Simulation summary

compound	system	functional	remark	result
gas-phase reaction Y(OEt)3 + H2O → Y(OH)(OEt)2 + EtOH	-	r2SCAN-D4//PBE0-D3(BJ)	not checked against measurements; the saddle lies below the separated products; the reactants first form a complex; the barrier from the reactants' complex may be much higher	single-step enthalpy of the transition state relative to separated reactants at 298 K -85.5 kJ/mol
gas-phase formation of BCl2SiH3 and SiH3Cl from BCl3 and Si2H6 by silylation	-	r2SCAN-D4//ωB97X-D3(BJ)	not checked against measurements	ΔH‡(298 K) relative to separated reactants on the singlet surface 151.2 kJ/mol
gas-phase reaction IrF6 + NH3 → IrF5(NH2) + HF	-	ωB97M-V//PBE0-D3(BJ)	not checked against measurements; the barrier from the reactants' complex may be much higher	single-step enthalpy of the transition state relative to separated reactants at 298 K 73.3 kJ/mol; ΔG‡ (298 K, 1 bar), one step, relative to separated reactants 102 kJ/mol; ΔG‡ (500 K, 1 bar), one step, relative to separated reactants 123 kJ/mol; ΔG‡ (700 K, 1 bar), one step, relative to separated reactants 142 kJ/mol
gas-phase reaction GaMe2(OEt) → GaHMe2 + MeCHO	-	ωB97M-V//PBE0-D3(BJ)	not checked against measurements; the saddle lies below the separated products	ΔH‡_298K for a single step 128.1 kJ/mol; ΔG‡ (298 K, 1 bar), one step 131 kJ/mol; ΔG‡ (500 K, 1 bar), one step 132 kJ/mol; ΔG‡ (700 K, 1 bar), one step 132 kJ/mol
the gas-phase reaction SiH2(NMe2)2 + NH3 → SiH(NH2)(NMe2)2 + H2	-	PBE0-D3(BJ)	not checked against measurements; the barrier from the reactants' complex may be much higher	single-step enthalpy of the transition state relative to separated reactants at 298 K 126.8 kJ/mol; entropy of the transition state relative to the separated reactants at 298 K and 1 bar, single step -165 J/(mol K)
gas-phase abstraction Pt(MeCp)(CH3)3 + H → Pt(cyclo[C(CH2)CHCHCHCH])(CH3)3 + H2	-	PBE0-D3(BJ)//ωB97X-D3(BJ)	the same calculation in ωB97M-V missed its lab check on activation energies	Δ‡H at 298 K (doublet PES, referenced to separated reactants) 12.5 kJ/mol
gas-phase reaction C6H5NH2 + cyclo[OSiH2OSiH2OSiH2OSiH2] → C6H5NHSiH2OSiH2OSiH2OSiH2OH	second reactant: a molecular model of a siloxane ring of four Si; surface modeled: silica	r2SCAN-D4//ωB97X-D3(BJ)	not checked against measurements	ΔH‡(298 K) relative to separated reactants on the singlet surface 119.4 kJ/mol
gas-phase reaction RuCpEt(CO)2 + H2O → RuCp(OH)(CO)2 + C2H6	-	CCSD(T)//PBE0-D3(BJ)	not checked against measurements; the barrier from the reactants' complex may be much higher	single-step enthalpy of the transition state relative to separated reactants at 298 K 222.0 kJ/mol
gas-phase reaction Ge(NiPr2)4 → GeH(NiPr2)3 + iPrN=CMe2	-	r2SCAN-D4//PBE0-D3(BJ)	not checked against measurements	ΔH‡_298K for a single step 239.6 kJ/mol
the gas-phase reaction HfCp2Cl2 + SiH3OH → Hf(OSiH3)Cp2Cl + HCl	second reactant: a molecular model of a lone silanol, in its smallest model; surface modeled: silica	ωB97M-V//ωB97X-D3(BJ)	not checked against measurements; the saddle lies below the separated products	ΔH‡(298 K) relative to separated reactants on the singlet surface 2.9 kJ/mol
gas-phase reaction Al(C2H5)2(CH3O) → AlH(C2H5)2 + HCHO	-	RPBE//PBE0-D3(BJ)	the same calculation in ωB97M-V missed its lab check on main-group barriers; the saddle lies below the separated products	activation enthalpy ΔH‡ at 298 K, one step 171.0 kJ/mol
bimolecular gas-phase addition step SiH4 + MoO2F2 → MoO(SiH3)(OH)F2	-	ωB97M-V//ωB97X-D3(BJ)	not checked against measurements	ΔH‡(298 K) relative to separated reactants on the singlet surface 166.6 kJ/mol
gas-phase reaction WCl5 + SiH(NH2)3 → WHCl4 + SiCl(NH2)3	second reactant: a molecular model of a hydride on nitride; surface modeled: silicon nitride	PBE0-D3(BJ)//ωB97X-D3(BJ)	not checked against measurements; another of the model's groups binds in the highest saddle, which may lie too low; strong spin-orbit coupling is left out	Δ‡H at 298 K (doublet PES, referenced to separated reactants) 0.0 kJ/mol
gas-phase reaction SiMe3(NEt2) + NH3 → SiMe2(NH2)(NEt2) + CH4	-	ωB97M(2)//PBE0-D3(BJ)	not checked against measurements; the barrier from the reactants' complex may be much higher	single-step enthalpy of the transition state relative to separated reactants at 298 K 218.3 kJ/mol
the gas-phase ligand exchange WCl5 + Zn(C2H5)2 → W(C2H5)Cl4 + Zn(C2H5)Cl	-	PBE0-D3(BJ)//ωB97X-D3(BJ)	not checked against measurements; strong spin-orbit coupling is left out	Δ‡H at 298 K (doublet PES, referenced to separated reactants) -23.4 kJ/mol
gas-phase protolysis RhCp(CO)2 + HI → RhI(CO)2 + CpH	-	ωB97M-V//ωB97X-D3(BJ)	this method missed its lab check on activation energies	ΔH‡(298 K) relative to separated reactants on the singlet surface 93.3 kJ/mol
gas-phase proton-transfer reaction MoO2Br2 + HCOOH → MoO2(HCOO)Br + HBr	-	PBE0-D3(BJ)//ωB97X-D3(BJ)	the same calculation in ωB97M-V missed its lab check on activation energies; the saddle lies below the separated products	ΔH‡(298 K) relative to separated reactants on the singlet surface 35.0 kJ/mol
gas-phase reaction Ru(MeCp)(dmpd) + NH3 → Ru(MeCp)(NH2) + Hdmpd	dmpd: 2,4-dimethylpentadienyl	CCSD(T)//PBE0-D3(BJ)	not checked against measurements; the saddle lies below the separated products; the barrier from the reactants' complex may be much higher	single-step enthalpy of the transition state relative to separated reactants at 298 K 103.2 kJ/mol
gas-phase reaction InBr3 + H2S → InBr2(SH) + HBr	-	r2SCAN-D4//PBE0-D3(BJ)	not checked against measurements; the saddle lies below the separated products; the barrier from the reactants' complex may be much higher	single-step enthalpy of the transition state relative to separated reactants at 298 K 2.2 kJ/mol
gas-phase reaction Be(NEtMe)2 → Be(NHMe)(NEtMe) + C2H4	-	CCSD(T)//PBE0-D3(BJ)	not checked against measurements	ΔH‡_298K for a single step 294.0 kJ/mol
gas-phase reaction CH3CH2SH + cyclo[OSiH2OSiH2OSiH2OSiH2] → CH3CH2SSiH2OSiH2OSiH2OSiH2OH	second reactant: a molecular model of a siloxane ring of four Si; surface modeled: silica	ωB97M-V//ωB97X-D3(BJ)	not checked against measurements	ΔH‡(298 K) relative to separated reactants on the singlet surface 127.5 kJ/mol
gas-phase reaction SbH2(NHMe) → SbH3 + HN=CH2	-	ωB97M-V//PBE0-D3(BJ)	not checked against measurements	ΔH‡_298K for a single step 302.6 kJ/mol; ΔG‡ (298 K, 1 bar), one step 305 kJ/mol; ΔG‡ (500 K, 1 bar), one step 307 kJ/mol; ΔG‡ (700 K, 1 bar), one step 308 kJ/mol
gas-phase reaction HfI4 + Si(OCH3)(OSiH3)3 → Hf(OSi(OSiH3)3)I3 + CH3I	second reactant: a molecular model of a methoxy group; surface modeled: silica	PBE0-D3(BJ)//ωB97X-D3(BJ)	not checked against measurements; another of the model's groups binds in the highest saddle, which may lie too low	ΔH‡(298 K) relative to separated reactants on the singlet surface 115.8 kJ/mol
gas-phase reaction SeH(OMe) → SeH2 + HCHO	-	ωB97M-V	not checked against measurements	ΔH‡_298K for a single step 267.8 kJ/mol; ΔG‡ (298 K, 1 bar), one step 272 kJ/mol; ΔG‡ (500 K, 1 bar), one step 275 kJ/mol; ΔG‡ (700 K, 1 bar), one step 278 kJ/mol; one-step entropy change on activation at 298 K and 1 bar -14 J/(mol K)
the gas-phase reaction CH3CH(CH3)NCCH2 → CH3CHCH2 + CH2CNH	-	r2SCAN+rVV10//ωB97M-V	the same calculation in ωB97M-V missed its lab check on main-group barriers	activation enthalpy ΔH‡ at 298 K, one step 236.1 kJ/mol
gas-phase reaction CH3F → CHF + H2	-	PBE0-D3(BJ)//ωB97M-V	the same calculation in ωB97M-V missed its lab check on main-group barriers	activation enthalpy ΔH‡ at 298 K, one step 406.0 kJ/mol
gas-phase reaction Hf(CH3O)(MeCp)2(CH3) + cyclo[NHSiH2NHSiH2] → Hf(NHSiH2NHSiH2CH3)(CH3O)(MeCp)2	second reactant: a molecular model of a silazane ring of two Si; surface modeled: silicon nitride	r2SCAN-D4//ωB97X-D3(BJ)	not checked against measurements; a structure keeps a stray imaginary mode	ΔH‡(298 K) relative to separated reactants on the singlet surface 63.5 kJ/mol
the gas-phase reaction SnMe3(nBu) → SnHMe3 + C4H8	C4H8: 1-butene	CCSD(T)//PBE0-D3(BJ)	not checked against measurements	ΔH‡_298K for a single step 316.5 kJ/mol
gas-phase reaction Al(N(CH3)2)2(hfac) → Al(CH3NCH2)(hfac) + HN(CH3)2	hfac: hexafluoroacetylacetonate	ωB97M(2)//PBE0-D3(BJ)	the same calculation in ωB97M-V missed its lab check on main-group barriers; the saddle lies below the separated products	activation enthalpy ΔH‡ at 298 K, one step 233.9 kJ/mol
gas-phase reaction Ru(C2H5)Cp(CO) + SiH3NHSiH3 → RuH(N(SiH3)2)(C2H5)Cp(CO)	second reactant: a molecular model of an imide bridge; surface modeled: silicon nitride	r2SCAN-D4//ωB97X-D3(BJ)	not checked against measurements	ΔH‡(298 K) relative to separated reactants on the singlet surface 45.4 kJ/mol
gas-phase reaction Al(CH3)2I → Al(CH2)I + CH4	-	optB88-vdW//PBE0-D3(BJ)	the same calculation in ωB97M-V missed its lab check on main-group barriers	activation enthalpy ΔH‡ at 298 K, one step 304.1 kJ/mol
the gas-phase reaction Ga(vinyl)3 → GaH(vinyl)2 + C2H2	-	ωB97M-V//PBE0-D3(BJ)	not checked against measurements	ΔH‡_298K for a single step 222.2 kJ/mol; ΔG‡ (298 K, 1 bar), one step 220 kJ/mol; ΔG‡ (500 K, 1 bar), one step 217 kJ/mol; ΔG‡ (700 K, 1 bar), one step 213 kJ/mol